First-principles data

A C atom (in C6H20HfN3O3Sn; bonded to 3 H and N; one of 6 alike) of the adsorbed product of the step Hf-O-H* + Sn(NMe2)4 → Hf-O-Sn(NMe2)3* + HNMe2 (earlier: HfCl4 binds at O-H and loses Cl as HCl, then H2O replaces the grafted group's Cl with OH, releasing HCl (three times)) on silanol-terminated SiO$_2$ (α-cristobalite, (101) face) with 4.9 single ≡Si–OH sites per nm² (adsorbate coverage of 0.61 per nm²) was studied in HSE06 ΔSCF on r²SCAN+rVV10 geometries (remark: not checked against measurements; the product may have lower forms), where its core-level C 1s binding-energy shift (relative to C bonded to 3 H and N in gaseous Sn(NMe2)4) equals 0.46 eV. C$_{O}$–S$_{O}$ in m-hafnium oxide (charge -2, on the O site with 4 Hf at 2.14 to 2.25 Å and the O site with 3 Hf at 2.04 to 2.14 Å, atom: C with 4 Hf at 2.09 to 2.17 Å and 2 O at 2.61 to 2.69 Å, part of the defect) was studied in HSE06 ΔSCF on r²SCAN geometries (remark: such values missed their lab check), where its core-level C 1s binding-energy shift (relative to interstitial C at charge +4) equals -12.46 eV. Within PBEsol ΔSCF on r²SCAN+rVV10 geometries, a C atom (in C4F3; bonded to 2 C, and to 3 W of the surface) of reacted hexafluorobutadiene (split into 3 × F (on W) and C4F3 (on W)) on bare W(110) slab (adsorbate coverage of 0.88 per nm²) (remark: not checked against measurements; other products may be lower) is found to have a core-level C 1s binding-energy shift (relative to C bonded to 2 C and F in gaseous C4F6, after adding the adsorbate-free surface's work function) of -4.84 eV. A C atom (in C4H11NSi; bonded to 3 H and C; one of 2 alike) of the adsorbed product of the step N-SiH2(NEt2)* + H → N-SiH2(NEtCHMe)* + H2 (earlier: SiH2(NEt2)2 binds at N-H and loses NEt2 as HNEt2) on NH$_2$/NH-terminated β-Si$_3$N$_4$(0001) with 6.0 NH$_2$ nm⁻² and 6.0 NH nm⁻² (adsorbate coverage of 0.67 per nm²) was studied in PBEsol ΔSCF on r²SCAN+rVV10 geometries (remark: not checked against measurements; the product may have lower forms), where its core-level C 1s binding-energy shift (relative to C bonded to 3 H and C in gaseous SiH2(NEt2)2) equals -0.89 eV. A C atom (in C2H5; bonded to 3 H and C, and to Mo of the surface; one of 2 alike) of the adsorbed product of the step ZnEt* → Zn* + Et* (earlier: ZnEt2 dissociates at its bond to Et) on bare Mo(110) (coverage 0.89 per nm²) was studied in r²SCAN ΔSCF on r²SCAN+rVV10 geometries (remark: not checked against measurements; the product may have lower forms), where its core-level C 1s binding-energy shift (relative to C bonded to 3 H and C in gaseous ZnEt2, after adding the adsorbate-free surface's work function) equals -0.60 eV, its initial-state part of the C 1s shift (relative to C bonded to 3 H and C in gaseous ZnEt2, after adding the adsorbate-free surface's work function) equals 2.28 eV and its final-state (screening) part of the C 1s shift (relative to C bonded to 3 H and C in gaseous ZnEt2, after adding the adsorbate-free surface's work function) equals -2.88 eV. A C atom (in C8H10O2Ru; bonded to 2 H, C and Ru; one of 2 alike) of the adsorbed product of the step Ru(dmbd)(CO)3 → Ru(dmbd)(CO)2* + CO* (dmbd = 2,3-dimethylbutadiene) on bare Ru(0001) slab (adsorbate coverage of 0.99 per nm²) was studied in RPBE ΔSCF on r²SCAN+rVV10 geometries (remark: not checked against measurements; the product may have lower forms; a charge-transfer final state, so the main line may lie higher), where its core-level C 1s binding-energy shift (relative to C bonded to 2 H, C and Ru in gaseous Ru(dmbd)(CO)3, after adding the adsorbate-free surface's work function) equals -1.23 eV. A C atom (in a molecule with no bond to the surface; bonded to O and 2 C; one of 2 alike) of intact adsorbed acetylacetone (enol) on hydroxylated α-Al$_2$O$_3$(0001) surface with 15.3 bridging OH groups per nm² (adsorbate coverage of 0.73 per nm²) was studied in PBEsol ΔSCF on r²SCAN+rVV10 geometries (remark: not checked against measurements; less sure, as electrons probably drifted into a level that the hole pulls down), where its core-level C 1s binding-energy shift (relative to C bonded to O and 2 C in gaseous Hacac, 1.25, 1.43 and 1.50 Å from its heavy neighbours) equals -1.01 eV. Within r²SCAN ΔSCF, As on Si's site next to a vacancy of C in 4H-SiC [P63mc] (4H polytype, charge +1, on the C site with 4 Si at 1.88 to 1.90 Å and the Si site with 4 C at 1.89 to 1.90 Å, atom: C with 3 Si at 1.86 to 1.88 Å and 1 As at 1.97 Å, 2.0 Å from the defect) (remark: such values missed their lab check) is found to have a core-level C 1s binding-energy shift (relative to the same site in the perfect crystal) of 0.55 eV, a core-level C 1s binding-energy shift (relative to the mean over C's sites in the perfect crystal) of 0.57 eV, an initial-state part of the C 1s shift (relative to the same site in the perfect crystal) of 0.75 eV and a final-state (screening) part of the C 1s shift (relative to the same site in the perfect crystal) of -0.20 eV. A C atom (bonded to 2 H and 2 C; one of 2 alike) of intact adsorbed Ru(EtCp)2 on bare amorphous InGaZnO4 (coverage 0.86 per nm²) was studied in r²SCAN ΔSCF on r²SCAN+rVV10 geometries (remark: not checked against measurements; one small patch, and a learned potential made the glass; a bond of the surface opens), where its core-level C 1s binding-energy shift (relative to C bonded to 2 H and 2 C in gaseous Ru(EtCp)2) equals 1.18 eV, its initial-state part of the C 1s shift (relative to C bonded to 2 H and 2 C in gaseous Ru(EtCp)2) equals 1.90 eV and its final-state (screening) part of the C 1s shift (relative to C bonded to 2 H and 2 C in gaseous Ru(EtCp)2) equals -0.72 eV. Within r²SCAN ΔSCF on r²SCAN+rVV10 geometries, a C atom (bonded to O, and to Ir of the surface) of intact adsorbed CO on bare Ir(111) (coverage 0.98 per nm²) (remark: not checked against measurements) is found to have a core-level C 1s binding-energy shift (relative to C bonded to O in gaseous CO, after adding the adsorbate-free surface's work function) of -4.66 eV, an initial-state part of the C 1s shift (relative to C bonded to O in gaseous CO, after adding the adsorbate-free surface's work function) of 1.11 eV and a final-state (screening) part of the C 1s shift (relative to C bonded to O in gaseous CO, after adding the adsorbate-free surface's work function) of -5.77 eV. Within r²SCAN ΔSCF, Al$_{C}$–H$_{i}$ in diamond (carbon) (charge 0, atom: C with 1 H at 1.10 Å, 3 C at 1.52 to 1.54 Å and 1 Al at 2.01 Å, 1.1 Å from the defect) (remark: such values missed their lab check; it made C-H's shift too negative) is found to have a core-level C 1s binding-energy shift (relative to the perfect crystal) of -0.13 eV. Within r²SCAN ΔSCF on r²SCAN+rVV10 geometries, a C atom (bonded to H, 2 C and Zr; one of 5 alike) of intact adsorbed ZrCp(NMe2)3 on bare Si(100) p(2×2) surface with tilted dimers (adsorbate coverage of 0.85 per nm²) (remark: not checked against measurements; partly dissociated, with a bond stretched by over 18%; less sure, as electrons probably drifted into a level that the hole pulls down) is found to have a core-level C 1s binding-energy shift (relative to C bonded to H, 2 C and Zr in gaseous ZrCp(NMe2)3) of 0.50 eV and a final-state (screening) part of the C 1s shift (relative to C bonded to H, 2 C and Zr in gaseous ZrCp(NMe2)3) of -1.44 eV.